Computed values

When the (001) surface of Co2InP (space group Pmmn) (no spin) is calculated with DFT (r2SCAN), the γ_surf is 1.22 J/m². We ran r2SCAN+rVV10 on the rhombohedral LaY5Te4(10-14) surface (space group R-3m) and found that its WF is 2.96 eV. When trigonal Mg2HfN2 (space group P-3m1) (spin-orbit: if heavy) is calculated with the Boltzmann equation for a metal (on r2SCAN's electron-phonon coupling, with PBEsol's spin-orbit correction), the resistivity due to electron-phonon scattering at room temperature is 13.68 micro-ohm cm, the r2SCAN electron-phonon resistivity at room temperature in the lowest-resistivity direction, including any SOC correction is 9.47 micro-ohm cm, the ρ_max/ρ_min over directions (r2SCAN, SOC-corrected where applicable) is 13.20, the r2SCAN electron mean free path at room temperature, including any spin-orbit correction is 18.2 nm, the Drude momentum relaxation time of electrons at room temperature in r2SCAN, with any spin-orbit coupling correction included is 22.8 fs and the 300 K resistivity of 8-nm-wide square nanowires from r2SCAN, corrected for spin-orbit interaction where applicable is 22.0 micro-ohm cm. We ran r2SCAN+U on monoclinic Cu2Ta3NbO11 (space group Cc) and found that its density ρ is 7.45 g/cm^3 and its E_compound − E_competing phases is 29 meV per atom. When CdZn7Se8 (space group F-43m) is calculated with DFT (r2SCAN), the formation enthalpy is -0.83 eV atom⁻¹. We ran r2SCAN+rVV10 on the monoclinic FeSbSe(010) surface (space group P2_1/c) (spin-restricted) and found that its valence band maximum below the vacuum level is 4.85 eV. When monoclinic Mo2GeSiAs2 (space group Cm) is calculated with DFT (r2SCAN), the density ρ is 7.40 g/cm^3, the E_compound − E_competing phases is 103 meV per atom, the cohesive energy is 4.45 eV atom⁻¹ and the N(EF) is 0.11 per eV per atom. When orthorhombic MgCdSb4 (space group F222) (temperature: 300) is calculated with Boltzmann equation in r2SCAN+rVV10, the average lattice thermal conductivity at room temperature from the Boltzmann transport equation with r2SCAN is 2.34 W m-1 K-1, the r2SCAN BTE phonon thermal conductivity κph in the direction of poorest heat conduction at room temperature is 1.67 W m-1 K-1, the lattice thermal conductivity anisotropy ratio κ_max/κ_min at room temperature (BTE, r2SCAN) is 1.76, the mean relative spectral width of the phonon modes at room temperature from Boltzmann transport theory at the r²SCAN level is 1.60 % and the coherence fraction κC/(κP + κC) at room temperature from r2SCAN BTE calculations is 2.00 %.